First-principles data

With r2SCAN+rVV10 with independent particles and HSE06's gap, at 589 nm, we obtain for Ga3O3N in R-3m a birefringence at 589 nm, if that lies below the direct gap of 0.036 and a refractive index at 589 nm, if that lies below the direct gap of 2.05. In the lab, AgGaSnSe4 (tetragonal) shows a density of 5.419 g/cm³ (calculated from X-ray cell). With HSE06+D3, we obtain for AgGaSnSe4 in I-4 a calculated least direct gap of 1.88 eV, a density of 5.65 g/cm³ and an energy above competing phases of 18 meV/atom. With HSE06, we obtain for ytterbium(II) bromide in Fm-3m a calculated least direct gap of 3.24 eV and a calculated band gap with spin-orbit coupling of 2.59 eV. Calculations on AgBTeS in Cc with r2SCAN yield a shear modulus of 22 GPa and a Young's modulus of 60 GPa. Calculations on NdRhGe3 in I4mm with r2SCAN yield a shear modulus of 48 GPa and a Young's modulus of 124 GPa. Calculations on thorium oxysulfide in P4/nmm with r2SCAN yield a shear modulus of 68 GPa and a Young's modulus of 177 GPa. Calculations on Ca2LaSbO6 in P2_1/c with DD-r2SCANH with spin-orbit coupling yield a calculated band gap of 6.6 eV. With r2SCAN+rVV10, we obtain for ordered SrTe0.25Se0.75 in R3m an energy of formation of -1.9 eV per atom.